Task: estimate the HSE06 result for Al on Zn's site next to interstitial O in InGaZnO4 (P2/m) (with its cations ordered, in its lowest form at each charge) (remark: not checked against measurements).
Answer: (+1/-1) transition level above the valence band 2.01 eV, pressure coefficient of ε(+1/-1) − EV -14 meV/GPa and linear pressure coefficient of E_CBM − ε(+1/-1) 37 meV/GPa